Simulation summary

titanium orthosilicate (Pmc2<sub>1</sub>, #26); r2SCAN; average volume per atom: 18.1 A^3/atom
rock-salt LaSb (Fm-3m), (001) surface, 6.5 Å film; r2SCAN+D4; ionization potential (IP): 3.90 eV